- Pd₃Se₂ (R32, #155), neutral native selenium interstitial (Seᵢ), 45-atom simulation cell: HISS density of states N(E) averaged over approximately E_F ± 0.4 eV 0.340 states/eV per atom